We ran PET-OMat-S (machine-learned potential) on V6CrMn (Cmmm) (remark: without LO-TO splitting) and found that its top optical phonon is 304 cm⁻¹.
We ran GGA-PBEsol on Mg5Ag6Pb (Immm) (remark: without LO-TO splitting) and found that its top optical phonon is 264 cm⁻¹.
We ran PET-OMat-S (machine-learned potential) on Pt3Pd4 (R3) (remark: without LO-TO splitting) and found that its top optical phonon is 195 cm⁻¹.
When Ba3CaPb2O8 (P-3m1) is calculated with MACE-MPA-0 (machine-learned potential) (remark: without LO-TO splitting), the top optical phonon is 689 cm⁻¹.